Simulation summary

Formula	Space group	Case	Functional	Remark	Result
NbSiAs	P4/nmm, no. 129	under biaxial strain of -3.6% in the (001) plane, other dimensions fixed	PET-OMat-S (machine-learned potential)	-	energy difference ΔE with respect to the unstrained lattice 53.40 meV atom⁻¹; ⟨σ$_∥$⟩ (tension positive) -15.96 GPa
Au$_5$Sn	R32, no. 155	+1.6% uniaxial deformation along [0001]	DFT-PBEsol	doubtful	energy difference ΔE with respect to the unstrained lattice 1.627 meV atom⁻¹
wurtzite GaN	P63mc	-2% uniaxial strain along [0001]	PBE+rVV10L	-	energy difference ΔE with respect to the unstrained lattice 4.905 meV atom⁻¹; uniaxial stress σ (positive in tension) -6.580 GPa
hcp Li	P63/mmc	-1.5% uniaxial strain along [0001]	revPBE+D3(BJ)	doubtful: the k-mesh, or the interpolation on it, may be too coarse	energy difference ΔE with respect to the unstrained lattice 1.121 meV atom⁻¹; uniaxial stress σ (positive in tension) -0.570 GPa